First-principles data

crystal & symmetry & case & theory & remark & result \\
\hline
SrCuO$_{6}$I & P312 & +0.75% uniaxial strain along [1-100] & r2SCAN meta-GGA & doubtful: two programs disagree under PBEsol & calculated band gap 1.16 eV \\
Sn$_{3}$Ge$_{2}$CPb$_{2}$ & R3m & - & PET-MAD-S 1.6 (machine-learned potential) & - & volume 29.0 Å³/atom \\
LiNaHgF$_{6}$ & P312 & - & SevenNet-0 (machine-learned potential) & doubtful: it relaxed to a cell whose proportions differ from the given one's by over 8% & lowest zone-center optical phonon frequency (negative if imaginary) 38.21 1/cm \\
Na$_{2}$HfZr$_{3}$N$_{6}$ & Cm & - & r2SCAN meta-GGA & - & average distance d$_{avg}$ from Hf to the 6 nearest atoms 2.234 Å; average distance d$_{avg}$ from Zr to the 6 nearest atoms 2.249 Å \\